DFT results

compound	theory	remark	result
Ti5Te4(110)/hexagonal BN(0001) contact	r2SCAN+rVV10 with HSE06 band edges	this method failed a lab check: a barrier's change between two metals on one substrate	n-type Schottky barrier 2.33 eV; p-type Schottky barrier 3.18 eV
FeAl3Si2(001)/KCl(100) contact	r2SCAN+rVV10 with HSE06 band edges	this method failed a lab check: a barrier's change between two metals on one substrate	n-type Schottky barrier 1.04 eV; p-type Schottky barrier 5.55 eV
GaN channel with a Si2Y2O7 dielectric	r2SCAN with hybrid band edges	a learned potential made the glass; this method failed a lab check: barrier for electrons	conduction-edge offset (Si2Y2O7 minus GaN) 2.62 eV
Ta2AlC(0001)/GaS(0001) contact	r2SCAN+rVV10 with HSE06 band edges	this method failed a lab check: a barrier's change between two metals on one substrate	n-type Schottky barrier 1.56 eV; p-type Schottky barrier 0.720 eV